First-principles data

With DFT (r2SCAN), we obtain for Nb₅Rh₃O (No. 193) a formation energy per atom of -0.77 eV per atom.